Computed values

| Compound | Symmetry | Theory | Result |
|---|---|---|---|
| Sc5In2 | R-3m | r²SCAN | Curie temperature T_C 16 K; magnetic ordering temperature in the mean-field approximation 19 K; paramagnetic Curie–Weiss temperature 19 K; magnon bandwidth 90 meV |
| GaTaOBr4 | C2 | r2SCAN+rVV10 | electric field gradient V_zz at Ga -0.64 ×10²¹ V/m²; η of the EFG at Ga 0.63; abs(C_Q) for Ga 2.66 MHz; highest zero-field quadrupole resonance frequency of the Ga nuclei 1.42 MHz; electric field gradient V_zz at Ta -64.5 ×10²¹ V/m²; η of the EFG at Ta 0.03 |
| MgTiCu4Al2 | P4/mmm | r²SCAN | resistivity–mean free path product along the worst axis 19.5 ×10⁻¹⁶ Ω m² |
| C24H16Cl4Hg2N6 | P-1 | r2SCAN+rVV10 | avg. Bader charge (Hg) 0.94 e; avg. Bader charge (C) 0.27 e; avg. Bader charge (N) -1.28 e; avg. Bader charge (H) 0.09 e; avg. Bader charge (Cl) -0.55 e |
| RbKV2O6 | C2/c | r²SCAN | shortest V–O distance 1.63 Å; shortest K–O distance 2.80 Å; shortest Rb–O distance 2.82 Å |
| YMg3 | Pm-3m | r²SCAN | avg. Bader charge (Y) 0.96 e; avg. Bader charge (Mg) -0.32 e |
| Ag6CuS4 | C2 | r²SCAN | average volume of silver atoms by Bader partitioning 18.5 Å³; average volume of copper atoms by Bader partitioning 11.0 Å³; average volume of sulfur atoms by Bader partitioning 21.1 Å³ |
| SrAgZn | Imm2 | r²SCAN | Ag 4d PDOS per atom integrated over occupied states 9.9; centroid of the occupied Ag 4d PDOS (E_F = 0) -5.06 eV; Zn 3d PDOS per atom integrated over occupied states 10; centroid of the occupied Zn 3d PDOS (E_F = 0) -7.42 eV |